Computed values

When ordered Si0.75Ge0.25N in No. 6 is calculated with r²SCAN+D3(BJ), the electron effective mass is 0.44 mₑ.

We ran DFT (LDA) on B1 Cu2 Ga1 Te4 in No. 82 and found that its theoretical E_g^dir is 0.778 eV.

We ran DFT (r2SCAN) on Cd1 Mg1 S1 Se1 in No. 160 (+0.75% biaxial strain parallel to (0001)) and found that its (0001) out-of-plane strain is -0.615 %.

When Au2 Ge2 Y1 in No. 139 (at 3 GPa) is calculated with DFT (r2SCAN), the N(E) within ~0.2 eV of E_F is 0.230 states/eV per atom.